1. RhSi (Pnma, orthorhombic), O trapped at a vacancy of Rh, O next to 3 Si, including the vacancy's formation, O taken from O2 gas, removed Rh referred to the pure element: PBEsol on rescaled r²SCAN geometries (remark: not checked against measurements) heat of solution without zero-point correction 0.17 eV, energy of solution corrected for zero-point vibrations using r2SCAN frequencies 0.22 eV